Simulation summary

- single gas-phase pair of neutral Sr and Y atoms, lowest-energy state found, with respect to the isolated atoms: scalar-relativistic CCSD(T) (remark: not checked against measurements) V(r = 1.6 Å) 23.75 eV, V(r = 1.8 Å) 12.15 eV, V(r = 3 Å) 0.334 eV
- single gas-phase pair of neutral Ne and Ag atoms, lowest-energy state found, with respect to the isolated atoms: scalar-relativistic CCSD(T) (remark: not checked against measurements) V(r = 0.5 Å) 932.7 eV, V(r = 0.6 Å) 520.7 eV, V(r = 0.7 Å) 308.8 eV, V(r = 0.8 Å) 191.4 eV, V(r = 0.9 Å) 122.1 eV, V(r = 1 Å) 79.20 eV
- an isolated pair of neutral He and Lu atoms, lowest electronic state found, relative to the separate atoms: scalar-relativistic LDA (remark: not checked against measurements) V(r = 0.35 Å) 648.4 eV, V(r = 0.4 Å) 457.2 eV, V(r = 0.45 Å) 329.5 eV, V(r = 0.5 Å) 241.3 eV, V(r = 0.6 Å) 135.5 eV, V(r = 0.7 Å) 80.89 eV
- single gas-phase pair of neutral Sc and Sr atoms, lowest-energy state found, with respect to the isolated atoms: scalar-relativistic Hartree-Fock (remark: not checked against measurements) V(r = 0.6 Å) 823.0 eV, V(r = 0.7 Å) 514.2 eV, V(r = 0.8 Å) 330.0 eV, V(r = 0.9 Å) 214.2 eV, V(r = 1 Å) 142.5 eV, V(r = 1.1 Å) 96.89 eV
- single gas-phase pair of neutral N and Ir atoms, lowest-energy state found, with respect to the isolated atoms: scalar-relativistic ωB97M-V (remark: not checked against measurements) V(r = 0.2 Å) 8446.4 eV, V(r = 0.25 Å) 5192.0 eV, V(r = 0.3 Å) 3382.2 eV, V(r = 0.35 Å) 2265.6 eV, V(r = 0.4 Å) 1564.6 eV, V(r = 0.45 Å) 1113.8 eV
- single gas-phase pair of neutral Au and Bi atoms, lowest-energy state found, with respect to the isolated atoms: scalar-relativistic LDA (remark: not checked against measurements) V(r = 0.45 Å) 8416.0 eV, V(r = 0.5 Å) 5880.4 eV, V(r = 0.6 Å) 3125.7 eV, V(r = 0.7 Å) 1782.9 eV, V(r = 0.8 Å) 1055.4 eV, V(r = 0.9 Å) 645.6 eV
- an isolated pair of neutral Cd and Hg atoms, lowest electronic state found, relative to the separate atoms: scalar-relativistic CCSD(T) (remark: not checked against measurements) V(r = 2.6 Å) 0.486 eV, V(r = 2.8 Å) 0.209 eV, V(r = 3 Å) 0.077 eV
- single gas-phase pair of neutral C and Pt atoms, lowest-energy state found, with respect to the isolated atoms: scalar-relativistic MP2 (remark: not checked against measurements; lacks spin-orbit coupling, which matters here) V(r = 0.8 Å) 125.4 eV, V(r = 0.9 Å) 68.86 eV, V(r = 1 Å) 36.39 eV, V(r = 1.1 Å) 17.22 eV, V(r = 1.2 Å) 5.672 eV, V(r = 1.3 Å) -1.262 eV